formula, symmetry, system, theory, remark, bulk modulus B0 [GPa]
GaNiPdHf, "F-43m, cubic", cell parameters taken from TiPdNiGa, r²SCAN, -, 250
AlMo3C2 MAX phase, -, -, PET-OMat-S (machine-learned potential), -, 210
Cu3Pt2, "I4/mmm, tetragonal", -, EAM (force field), doubtful: it relaxed to a cell whose proportions differ from the given one's by over 8%, 168
AgPt7, "Fm-3m, cubic", -, PBEsol, -, 266
GaFeCr2N, "P4/mmm, tetragonal", -, LDA, -, 275
PdLa, "Pnma, orthorhombic", cell parameters taken from PuPd, PET-OMat-S (machine-learned potential), -, 102
IrGe2, C2/m, -, MACE-MPA-0 (machine-learned potential), -, 151
Li4WO5, I4, -, SevenNet-l3i5 (machine-learned potential), -, 68
Cd2Ca3As4, "C2/m, monoclinic", -, PET-OMat-S (machine-learned potential), -, 43
ZrB2C, R-3m, -, LDA, -, 227
Zr2PbBaO6, "Amm2, orthorhombic", -, PBEsol, -, 142
K2GeBr3Cl2I, Cm, -, PET-OMat-S (machine-learned potential), -, 9